Computed values

We ran DFT (PBE) on beta-brass (CuZn) (-3.6% biaxial strain in the (110) plane, other dimensions held) and found that its computed band gap is 0.00 eV. As measured, unstrained CuZn (Pm-3m) has a band gap of 0 eV (metallic, no gap).
When SnSiSSe$_{3}$ (P3m1) is calculated with r²SCAN+D3(BJ), the computed band gap is 0.66 eV.
When CaMgAsBr (Pmm2) is calculated with HSE06 hybrid DFT, the computed band gap is 1.83 eV.
When AlAs (+2.4% uniaxial strain along [001]) is calculated with GW (G0W0 from PBE), the computed band gap is 1.95 eV. Experiment gives unstrained AlAs (F-43m) a band gap of 2.2 eV (298 K).
We ran rev-vdW-DF2 on tolbachite (CuCl$_{2}$) (+1.5% shear strain between [100] and [010]) and found that its computed band gap is 0.00 eV.
We ran DFT (PBEsol) on BaSr$_{2}$Ta$_{3}$O$_{9}$ (P4/mmm) and found that its computed band gap is 0.00 eV.
We ran DFT (PBEsol) on CdIn$_{2}$GeO$_{6}$ (R3) and found that its computed band gap is 0.97 eV.
When ZrO$_{2}$ (P4$_{2}$/nmc) is calculated with WC, the computed band gap is 4.01 eV. In experiments on it, the band gap is 5.8 eV (tetragonal).
We ran PW91 on Sb$_{4}$Ga$_{3}$P$_{5}$As$_{2}$ (R3m) and found that its computed band gap is 0.00 eV.
When SnHfSi$_{2}$O$_{8}$ (C2) is calculated with HSE06@PBE, the computed band gap is 5.17 eV.
We ran PBE+D3(BJ) on Cd$_{4}$SiS$_{6}$ (Cc) (+4.5% shear strain between [010] and [001]) and found that its computed band gap is 1.52 eV. Experiment gives unstrained Cd4SiS6 (monoclinic, Cc) a band gap of 2.75 eV.
When HAlO$_{2}$ (Pa$\bar{3}$) (+2.4% uniaxial strain along [001]) is calculated with HSE06@PBE, the computed band gap is 7.17 eV.
We ran DFT-LDA on CoPtAl$_{2}$ (P2/m) (+2.25% shear strain between [100] and [010]) and found that its computed band gap is 0.00 eV.
We ran DFT-LDA on RuCo$_{2}$NiSi$_{8}$ (Cmmm) (at 10 GPa) and found that its computed band gap is 0.00 eV.
When InTaO$_{4}$ (Cmmm) is calculated with DFT (PBE), the computed band gap is 2.46 eV.
When InN is calculated with HSEsol, the computed band gap is 0.69 eV. In the lab, it shows a band gap of 0.69 eV.